rev-vdW-DF2 predicts that AlCpCl2 adsorbed on Al/Co-terminated CoAl(110) has a zero-point energy change on adsorption (ΔZPE) of -0.04 eV, a sum of net atomic Bader charges over the adsorbate of -0.79 e, a work function change upon adsorption at one adsorbate per 0.91 nm² of -0.02 eV and a highest harmonic wavenumber of the adsorbate of 3052 cm^-1. r2SCAN+rVV10 gives HfO2 in the tetragonal P42/nmc structure with Lu replacing 12.5% of the cations, charge-balanced by vacancies on 3.12% of the O sites (stress-free, one quasi-random Hf28Lu4O62 cell) (remark: not checked against measurements; the tetragonal cell is distorted, and is tetragonal only on average) a Hill bulk modulus, BH of 197 GPa and a VRH shear modulus of 70 GPa. DFT (PBEsol) gives ZrO2 (Pca2₁) doped with Ce at 6.25% of the cation sublattice ((001) film at -2% biaxial strain, one quasi-random Zr30Ce2O64 cell, single domain, axis 1 the long one and 3 along the polarization as counted from fluorite) (remark: not checked against measurements) an out-of-plane d33,f of a substrate-clamped film of -2.62 pm/V. r2SCAN+rVV10 gives a T-phase (P42/nmc) Hf0.5Zr0.5O2 (001) film with 6 layers of metal ions and vacuum on both sides (indexed on a 3.6 × 3.6 × 5.2 Å cell, Hf and Zr in alternate planes, with 2 × (O replaced by NH) on each face per 26 Å² cell) (remark: not checked against measurements; it may have no barrier to the lower form; only metastable) a surface stress f along the 5.06 Å cell axis (f > 0 for tension) of 0.38 N/m, a surface stress perpendicular to the 5.06 Å cell edge (tensile positive) of 0.45 N/m and a magnitude of the surface shear stress along the 5.06 Å cell edge of 4.70 N/m. rev-vdW-DF2 with spin-orbit coupling gives a 5-layer stack of MoS2 in AbA CaC AbA BcB CaC stacking (sites lettered from the bottom, anions in capitals) (remark: not checked against measurements) a valence band maximum at the Γ point with respect to the top-surface vacuum level of -5.619 eV, a layer 1 character of the valence-band maximum (bottom layer = 1) of 1 %, a layer 2 character of the valence-band maximum (bottom layer = 1) of 8 %, a layer 3 character of the valence-band maximum (bottom layer = 1) of 28 %, a layer 4 character of the valence-band maximum (bottom layer = 1) of 46 % and a layer 5 character of the valence-band maximum (bottom layer = 1) of 18 %. rev-vdW-DF2 gives Cu(cod) adsorbed on Cu(111) (cod: 1,5-cyclooctadiene) a nearest-neighbour distance from adsorbate Cu to surface Cu of 2.40 Å, a longest intra-adsorbate Cu-C bond length of 2.30 Å and a maximum C-C bond length within the adsorbate of 1.55 Å. DFT (PBEsol) predicts that LiYCu2P2 (P-3m1) (r2SCAN structure) has an a-axis ρ₀λ figure of merit in the constant-mean-free-path approximation of 68.1 ×10⁻¹⁶ Ω m², a ρλ along the c axis at constant λ of 54.0 ×10⁻¹⁶ Ω m² and a resistivity-mean free path product ρλ in the constant-λ approximation (from the orientationally averaged conductivity) of 62.7 ×10⁻¹⁶ Ω m². optB88-vdW on rev-vdW-DF2 geometries gives an ordered monolayer of the carboxylic acid C5H10O2 (R-COOH → RCOO* + ½ H2, R = butyl) on Ta(110) (clean surface) (remark: this kind of calculation missed its lab check; at one density or more, a carboxylate has bent over, and binds through its carbon too) a SAM packing density with the lowest energy per adsorbate (3.72 vs 4.35 vs 5.21) of 4.35 molecules/nm². r2SCAN-D4//ωB97X-D3(BJ) predicts that the gas-phase dissociative electron attachment e⁻ + Sn(OH)(Me-amd) → Sn(OH) + Me-amd⁻ (Me-amd: N,N'-dimethylacetamidinato) (remark: not checked against measurements) has a thermochemical threshold Eth(0 K) of 1.78 eV. r2SCAN meta-GGA gives a free-standing (111) slab, 0.62 nm thick, of NiSi2 (nickel disilicide) (Fm-3m) (6 atomic layers, both faces Si-terminated and cut 0.78 Å above the next Ni layer, with 8 Cl atoms/nm² adsorbed in an ordered layer on the top face, 300 K, current along [10-1], by projection on atomic spheres) a fraction of the ballistic conductance carried by the adsorbed Cl atoms of 6.7 %, a relative contribution of atomic layer 1 from the top (silicon) to the ballistic conductance of 8.8 %, a relative contribution of atomic layer 2 from the top (nickel) to the ballistic conductance of 31.1 %, a relative contribution of atomic layer 3 from the top (silicon) to the ballistic conductance of 7.0 %, a relative contribution of atomic layer 4 from the top (silicon) to the ballistic conductance of 7.5 % and a relative contribution of atomic layer 5 from the top (nickel) to the ballistic conductance of 29.0 %. transition-state theory on HSE06-D3(BJ)//r2SCAN+rVV10 gives the reaction CH3S* + H* → MeSH at a full inhibitor layer of methanethiol (bound by MeSH + OH* → CH3S* + H2O; 3.3 per nm²) on amorphous HfO2 surface with an OH density of 6.7 nm⁻² (1.19 nm² cell) (remark: r2SCAN+rVV10 missed its lab check on layers' densities and losses; an unconfirmed saddle; one patch of a glass that a learned potential made; with estimated vibrations) an Arrhenius activation energy Ea,f of the forward step, T = 250 °C of 0.92 eV, a log10[k₊ (s⁻¹)] for the forward reaction at 250 °C of 4.6 and a log10(k_−1/s⁻¹) for the reverse step at 250 °C of 12.3. PBE0-D3(BJ)/SMD//B3LYP-D4 gives the aqueous-phase H2O2 oxidation of the SiH(SiH3)F-SiH3 cluster model of Si at its Si-Si bond (3 further explicit waters, etchant at 1 mol/L, multistep oxidation) (remark: this method missed its lab check; in ωB97M-V/SMD it lies below a neighboring minimum, so is no barrier from that side) a Gibbs free energy of the first transition state (Si-O bond formation and H transfer) relative to the separated reactants at 25 °C of 37.8 kJ/mol. RPBE//rev-vdW-DF2 gives the bond scission of adsorbed Mo(OH)Cl4 that gives MoCl4* and OH* on the Si-terminated (110) surface of Mo3Si (remark: this method puts whole depositions too far uphill) an energy change of the surface reaction, each species adsorbed on its own of -0.16 eV. B2GP-PLYP-D3(BJ)//ωB97X-D3(BJ) predicts that the electron-induced loss of a singly charged hydrogen cation from gas-phase Al(O)H leaving neutral AlO and 2 free electrons (remark: not checked against measurements) has a thermochemical threshold Eth(0 K) of 16.79 eV. HSE06-D3(BJ)//r2SCAN+rVV10 gives the reaction O-Hf(NEtMe)3* + H → O-Hf(NEtMe)2* + HNEtMe (ligand's removal by a hydrogen atom; following O-H* + Hf(NEtMe)4 → O-Hf(NEtMe)3* + HNEtMe; the grafted Hf is bonded to one O and one OH of the surface) on α-cristobalite SiO2(101) with 4.9 Q3 silanols (single Si-OH) per nm² (1.63 nm² cell) (remark: not checked against measurements) a reaction energy with both reactants and products at infinite separation of 0.20 eV. DFT (PBEsol) predicts that the band of the Si-N stretch of N bonded to three Al and Si (mixed with the skeletal bend at Al bonded to four N; one mode per cell) at the reacting site after the step SiMe3(NMe2) → SiMe3* + NMe2* on bare AlN(10-10) (0.9 nm² cell) (remark: the product may have lower forms) has a harmonic wavenumber of 771 cm^-1. optB88-vdW//rev-vdW-DF2 gives the reaction Ru(C6H6)(tmm)(g) + 4 (CH3)2NNH2(g) → Ru(s) + C6H6(g) + 4 CH3NCH2(g) + 4 HCN(g) + 7 H2(g) (tmm: trimethylenemethane) (remark: this method missed its lab check, putting depositions too far uphill) a reaction energy without zero-point or thermal corrections of 5.14 eV, a ΔG_rxn (200 °C, each gas at 1 bar) of -4.45 eV, a ΔG_rxn (300 °C, each gas at 1 bar) of -6.03 eV and a ΔG_rxn (400 °C, each gas at 1 bar) of -7.64 eV. rev-vdW-DF2 predicts that MoF2/Mo(111) has a nearest-neighbour distance from adsorbate Mo to surface Mo of 2.47 Å, a nearest surface Mo distance from adsorbate F of 2.09 Å and a longest intra-adsorbate Mo-F bond length of 2.14 Å. r2SCAN+rVV10 predicts that Cd/1H-WSe2 free-standing monolayer with one Se2 double vacancy, both Se atoms of a column removed (one Cd atom) (remark: this method missed its lab check) has an E_ads at the most favorable site, referenced to the isolated atom, positive for binding of 0.36 eV, a ΔETS for atom permeation, referenced to the gas-phase atom of 2.41 eV, an energy at the most stable site relative to bulk Cd of 0.97 eV, a transition-state energy for passing through the sheet, relative to bulk Cd of 3.74 eV, an energy relative to an adatom on the pristine sheet at its deepest site of -0.13 eV and an energy of the penetration transition state referenced to the adatom on the pristine sheet of 2.63 eV. r2SCAN ΔSCF on HSE06 geometries predicts that a Ga atom (bonded to 4 N at 1.89 to 2.32 Å and 1 H at 1.94 Å; bonded to the added H; 6.0 Å into the Al0.25Ga0.75N from the interface at the Ga face (0001) of GaN) at interstitial H (charge +1; 4.9 Å into the Al0.25Ga0.75N from the interface at the N face (000-1) of GaN) in a stack of Al0.25Ga0.75N coherently grown on (0001)-oriented GaN (remark: atoms' shifts narrowly missed their lab check; one small model of the interface; the alloy is an ordered stand-in) has a Ga 2p BE shift vs. the same atom without the defect of 1.07 eV. rev-vdW-DF2 gives substrate-free 1L-InSe with one adsorbed Y atom (remark: the same atoms are lower as another defect; not checked against measurements) a neutral defect formation energy (hcp yttrium reference) of 0.65 eV. HSE06 hybrid DFT gives the point defect Y_Ta in B-ditantalum pentoxide (remark: a charge may not be stable; the host's gap is unsure) an acceptor level (0/−1) above Ev of 1.16 eV, an acceptor level (0/−1) below Ec of 3.60 eV, a double acceptor level (−1/−2) above Ev of 1.18 eV and a double acceptor level (−1/−2) below Ec of 3.58 eV. a collision-limit estimate on CCSD(T)//PBE0-D3(BJ) with Lindemann falloff predicts that the gas-phase reaction NbI5 → NbI4 + I (remark: not checked against measurements) has a log10(k_max / s⁻¹) at 300 °C in 100 Pa N2, with k_max an upper bound on the rate constant of 2.9. transition-state theory on optB88-vdW//r2SCAN+rVV10 gives MoO2Cl2 adsorbed on a full inhibitor layer of ethanol (bound by EtOH + OH* → C2H5O* + H2O; 4.1 per nm²) on amorphous TiO2 surface with an OH density of 4.1 nm⁻² (1.46 nm² cell) (remark: not checked against measurements; one patch of a glass that a learned potential made; with estimated vibrations) an activation energy of non-dissociative desorption at 400 °C (Arrhenius) of 1.06 eV, a log10(k_des/s⁻¹) for molecular desorption at 250 °C of 7.7, a log10(k_des/s⁻¹) for molecular desorption at 400 °C of 10.0 and a log10(k_des/s⁻¹) for molecular desorption at 550 °C of 11.4. r2SCAN meta-GGA predicts that a single water molecule incorporated molecularly or as two hydroxyl groups in melt-quenched amorphous InGaZnO4 (270 K/ps) (mean over sites beside voids, Fermi level at the conduction band minimum, against water vapour) (remark: a learned potential made the glass; not checked against measurements, and a related check on crystals missed; without dispersion) has a formation energy (charge 0, as two hydroxyls) of -1.62 eV and a formation energy (charge 0, as a whole molecule) of -0.97 eV. r2SCAN meta-GGA predicts that Al-substituted Si3Ge (P-4m2, 6.25% of Ge atoms replaced, dopant density 7.5×10²⁰ cm⁻³) (ordered alloy, periodic array of neutral dopants, at the undoped r2SCAN lattice, no spin-orbit coupling) (remark: not checked against measurements) has a distance of the Fermi level below the top of the valence band when as many holes are added to the undoped host's rigid bands of 0.285 eV and a rigid-band DOS at EF of the host at the same p-type carrier concentration of 4.4e+21 per eV per cm³. ωB97M-V//ωB97X-D3(BJ) predicts that the gas-phase dissociative electron attachment e⁻ + AlH(NMe2)2 → AlH(NMe2)⁻ + NMe2 (remark: not checked against measurements) has a thermochemical threshold Eth(0 K) of 2.85 eV. rev-vdW-DF2 predicts that the reaction Ir(CH2CHCH2)* + H* → Ir* + CH3CHCH2* on Al/Ir-terminated IrAl(110) (remark: this method missed its lab check; a much lower path may exist) has an activation barrier from reactants adsorbed at infinite separation of 1.37 eV. r2SCAN+rVV10 gives layered hexagonal ZnO with buckling suppressed by constraint (clamped to the wurtzite phase's (0001) plane at +2% biaxial strain) (remark: not checked against measurements) an energy relative to the wurtzite film of 150.6 meV per formula unit. r2SCAN on r2SCAN+rVV10 geometries gives one CO2 molecule in hydrogenated amorphous carbon (a-C:H, 36 at.% H, C96H54 cell) (at one cell's lowest site, centred 2.25 Å from the nearest atom of the undisturbed glass, closest contact O to H 2.31 Å) (remark: not checked against measurements; the glass is a bond-switching model; for the intact gas, which may also react with the glass) a binding energy of the dissolved species in the host (free gas as zero, negative if bound) of 0.09 eV. HSE06-D3(BJ)//r2SCAN+rVV10 gives the ligand transfer F* + BCl3 → Cl* + BFCl2, which hands Cl to a top Hf atom (originally bonded to 6 F) on glassy HfF4 (1.39 nm² cell) (remark: r2SCAN+rVV10 missed its lab check on barriers; a lower path may exist; much of the barrier may be the way back from a partly reacted state; one site of one small amorphous model) a TS energy relative to separated reactants of -0.31 eV, a reverse barrier from the adsorbed products of 0.34 eV and a maximum energy climb along the path through desorption, from any state to a later one of 0.21 eV. HSE06 on r2SCAN geometries predicts that an In atom (neighbours O at 2.15, 2.15, 2.22, 2.33 and 2.44 Å; H at 1.91 Å; nearest metal Zn at 3.16 Å; 1.91 Å from the defect) at interstitial H (charge -1; as H on metal; nearest metals In at 1.9 Å, In at 2.1 Å, In at 3.6 Å, In at 3.7 Å and In at 3.8 Å) in amorphous In-Zn oxide (In:Zn = 2:1) (remark: such values missed their lab check, which had only other elements; a learned potential made the glass; usually not the lowest form at this charge) has a ¹¹⁵In C_Q of 261 MHz and a ηQ of 0.39.